Formula  System  Functional  Remark  Binding energy (positive if bound) relative to 2 separate atoms of interstitial H 7.9 Å into the Si (Fermi level at the CBM of Si) [eV]
a Si vacancy with added 2 H near the interface of HfO2 on Si(001)  3.1 Å into the Si from interface 1, the upper (001) face of Si against HfO2  r2SCAN  one site in one model; includes a wider rearrangement of the stack; not checked against measurements  4.27